DFT results

With HSE06, we obtain for Co$_{4}$PtAl$_{5}$ in P4/mmm a lowest Γ-point phonon frequency excluding acoustic modes (imaginary reported as negative) of 58.36 cm⁻¹. With MACE-MPA-0 (machine-learned potential), we obtain for Pt$_{2}$CdAl in P4/mmm a lowest Γ-point phonon frequency excluding acoustic modes (imaginary reported as negative) of 60.36 cm⁻¹. With Stillinger-Weber (force field), we obtain for Zn3SSeTe in No. 44 a lowest Γ-point phonon frequency excluding acoustic modes (imaginary reported as negative) of 88.57 cm⁻¹. Calculations on Mo$_{2}$WRu$_{3}$Ni$_{6}$ in C2/m ((001) biaxial strain, ε$_{∥}$ = -3.6%, ε$_{⊥}$ = 0) with PET-OMat-S (machine-learned potential) yield a lowest Γ-point phonon frequency excluding acoustic modes (imaginary reported as negative) of 93.25 cm⁻¹. Calculations on ScZr$_{3}$N in Pm$\bar{3}$m with MACE-MPA-0 (machine-learned potential) yield a lowest Γ-point phonon frequency excluding acoustic modes (imaginary reported as negative) of 133.4 cm⁻¹. Calculations on Mo$_{8}$Pd in I4/mmm with EAM (force field) yield a lowest Γ-point phonon frequency excluding acoustic modes (imaginary reported as negative) of 125.2 cm⁻¹. Calculations on SrPbFeBiO$_{6}$ in F$\bar{4}$3m with HSE06 (remark: not the ground state; doubtful) yield a lowest Γ-point phonon frequency excluding acoustic modes (imaginary reported as negative) of -165.6 cm⁻¹. With HSE06, we obtain for barium zincate in P3$_{1}$21 (-2% [1$\bar{1}$00] uniaxial strain) a lowest Γ-point phonon frequency excluding acoustic modes (imaginary reported as negative) of 70.12 cm⁻¹. Calculations on Sr2Ca2Mg2AsP3 in Cm (+1.5% shear strain between [001] and [010]) with MACE-MPA-0 (machine-learned potential) yield a lowest Γ-point phonon frequency excluding acoustic modes (imaginary reported as negative) of 70.19 cm⁻¹. Calculations on scheelite-type BaWO4 in I41/a (+2.4% shear strain between [110] and [001]) with PBEsol yield a lowest Γ-point phonon frequency excluding acoustic modes (imaginary reported as negative) of 58.21 cm⁻¹. Calculations on Ti3C in R-3c (on the lattice of Ti3O) with r²SCAN yield a lowest Γ-point phonon frequency excluding acoustic modes (imaginary reported as negative) of -79.33 cm⁻¹. With r²SCAN, we obtain for Cs$_{4}$Cu$_{4}$Te$_{3}$Se in Cm (-1.5% [100] uniaxial strain) a lowest Γ-point phonon frequency excluding acoustic modes (imaginary reported as negative) of 14.97 cm⁻¹, a relative permittivity ε$_{r}$ (electronic contribution, averaged over directions) of 4.237 and an isotropically averaged refractive index n(λ → ∞) of 2.058. With r²SCAN, we obtain for MgTlSb in P4/nmm a lowest Γ-point phonon frequency excluding acoustic modes (imaginary reported as negative) of 38.11 cm⁻¹. Calculations on ZrZnCu$_{4}$ in F$\bar{4}$3m with PET-OMat-S (machine-learned potential) yield a lowest Γ-point phonon frequency excluding acoustic modes (imaginary reported as negative) of 93.48 cm⁻¹. With GAM, we obtain for Cd$_{2}$HgZnSe$_{4}$ in P$\bar{4}$m2 a lowest Γ-point phonon frequency excluding acoustic modes (imaginary reported as negative) of 23.01 cm⁻¹. Calculations on high-pressure clinoenstatite (magnesium metasilicate) in C2/c with rigid-ion Morse (force field) yield a lowest Γ-point phonon frequency excluding acoustic modes (imaginary reported as negative) of 102.4 cm⁻¹.